- VO in Pmmn: r2SCAN+U root-mean-square displacement of V along one axis at 0 K 0.038 Å, root-mean-square displacement of O along one axis at 0 K 0.052 Å